Simulation summary

[HSE06] (101)-oriented W2Mo surface in I4/mmm, t_film = 11.9 Å (remark: doubtful: it includes the strain energy of another functional's geometry): surface formation energy = 4.09 J m-2
[MS2] LiFeTi2O6 in R3 (remark: not the ground state): total magnetic moment per atom = 0.50 μB/atom
[rVV10] SnPtS2Te2 in P3m1 (remark: doubtful: it relaxed to a cell whose proportions differ from the given one's by over 8%): DOS near EF (about ±0.4 eV) = 0.422 states/eV per atom
[HISS] La12PdAuIn4 in P-62m: DOS near EF (about ±0.4 eV) = 1.005 states/eV per atom, polycrystalline shear modulus in the Voigt-Reuss-Hill approximation = 16.38 GPa, E_Hill = 42.87 GPa, C11 = 58.06 GPa, C12 = 23.08 GPa, C13 = 31.57 GPa
[PBEsol] TaCo2NiSi5, (11-20) film, about 8 Å thick (on the ordered crystal's own axes), with Ru for the outermost Co: theoretical E_gap = 0.00 eV
[r2SCAN] Rb2VCl3F in Immm (remark: not the ground state): atomic volume = 25.2 Å^3/atom
[HISS] (11-20)-oriented KMnSbI6 surface in P312, t_film = 3.8 Å: total magnetic moment per atom = 0.56 μB/atom
[r2SCAN] Ta2Pd9Te in P4/mmm, neutral oxygen interstitial (O_i), 24-atom supercell: DOS near EF (about ±0.4 eV) = 0.395 states/eV per atom
[LDA] Be2ZnTe3 in Cc, (010) surface, 12.2 Å film: theoretical E_gap = 2.12 eV
[PBEsol] Ba2Pt5Si in I4mm, arsenic at the silicon position (As_Si), 1 out of 4: DOS near EF (about ±0.4 eV) = 0.332 states/eV per atom
[PET-MAD-S 1.6 (machine-learned potential)] InBNP in Cm (remark: without LO-TO splitting): highest-frequency Γ mode without LO–TO splitting = 1188 cm-1
[LDA] CuAl5, (110) film, thickness ≈ 9 Å, indexed as {111} in the underlying cubic cell, Ga substituted for the outermost Al: theoretical E_gap = 0.00 eV
[r2SCAN] (001)-oriented Ir8Pd surface in I4/mmm, t_film = 7.7 Å: surface formation energy = 2.97 J m-2
[r2SCAN] MoCr in Pm-3m, (110) surface, 12.7 Å film: work function = 4.67 eV
[r2SCAN-L] LaYAsSb in R3m: DOS near EF (about ±0.2 eV) = 0.102 states/eV per atom
[HSE06] MgAgF4 in P21/c: DOS near EF (about ±0.4 eV) = 0.225 states/eV per atom